According to r²SCAN, BaLaH5 (space group I41md) has a density of 4.61 g/cm³, an energy above competing phases of 14 meV/atom and a cohesive energy of 3.17 eV/atom.
According to r²SCAN+rVV10, NASICON-type KZr₂(AsO₄)₃ has a density of 3.62 g/cm³, an energy above competing phases of -32 meV/atom and a cohesive energy of 5.44 eV/atom.
At the r²SCAN+rVV10 level, Mn7GeN2 (space group P4/mmm) shows a density of 6.44 g/cm³, an energy above competing phases of 23 meV/atom, a cohesive energy of 4.16 eV/atom and a states at Fermi level of 0.50 per eV per atom.
At the r²SCAN level, trigonal BaSi2 (space group P-3m1) shows a density of 4.20 g/cm³, an energy above competing phases of 31 meV/atom, a cohesive energy of 4.22 eV/atom and a states at Fermi level of 0.28 per eV per atom. Measurements on BaSi2 (P-3m1) find a density of 4.26 g/cm³ (high-pressure form, EuGe2 type).